When Y$_{3}$ScGa$_{4}$ intermetallic [No. 229] is calculated with GGA-PBEsol, the V/N is 21.0 Å3/atom. When CoNi$_{2}$Ga intermetallic [No. 123] (-3% equibiaxial strain in (001)) is calculated with TM, the electronic density of states near the Fermi level (within about 0.2 eV) is 0.884 states/eV per atom, the ⟨v$_{F}$⟩ is 2.311 10⁵ m/s, the spin polarization near the Fermi level is -66.20 %, the maximum local spin moment is 1.247 Bohr magnetons, the total energy per atom referenced to zero strain is 11.48 meV/atom and the mean in-plane stress σ$_{∥}$ (positive = tensile) is -3.538 GPa. We ran GGA-PBEsol on iridium nickel phosphide (IrNiP) [No. 129] and found that its lowest zone-centre optic mode frequency (negative when imaginary) is 62.67 1/cm. We ran WC on SrTaNO$_{2}$ [No. 26] and found that its calculated minimum direct band gap is 1.252 eV. Experimentally, SrTaNO2 (perovskite, I4/mcm) has an optical gap of 2.1 eV (powder, from absorption onset wavelength, diffuse reflectance). When Ag3Ru4 [R-3m] is calculated with PET-OMAD-S (machine-learned potential), the V/N is 14.8 Å3/atom. When Hf3VS8 [R-3m] is calculated with rev-vdW-DF2+SOC (remark: doubtful), the electronic density of states near the Fermi level (within about 0.4 eV) is 0.333 states/eV per atom and the maximum local spin moment is 1.012 Bohr magnetons. When Hf2Co [I4/mcm] (on the lattice of Ta2Co) is calculated with SevenNet-0 (machine-learned potential), the shear modulus (VRH average) is 29.76 GPa, the Young's modulus (Voigt–Reuss–Hill average) is 85.22 GPa, the second-order elastic constant C$_{11}$ is 246.6 GPa, the second-order elastic constant C$_{12}$ is 182.2 GPa, the second-order elastic constant C$_{13}$ is 184.0 GPa and the second-order elastic constant C$_{33}$ is 280.4 GPa. We ran rev-vdW-DF2 on Pb$_{5}$GeO$_{8}$ [No. 2] (-1% equibiaxial strain in (001)) and found that its V/N is 16.2 Å3/atom.